compound & system & functional & remark & principal ¹⁴N hyperfine value (smallest in size) [MHz] & principal ¹⁴N hyperfine value (middle in size) [MHz] & principal ¹⁴N hyperfine value (largest in size) [MHz] & core-polarization part of the isotropic ¹⁴N hyperfine coupling [MHz] \\
\hline
hexagonal GaN & nearest-neighbor Al(Ga)–F(i) pair, charge 0, spin 1/2, about Cs symmetry, nucleus: N with 3 Ga at 1.88 to 1.94 Å and 1 F at 2.10 Å, with the most spin & HSE06 & this charge is never the stable one & -6.55 & -6.72 & 111 & -40.2 \\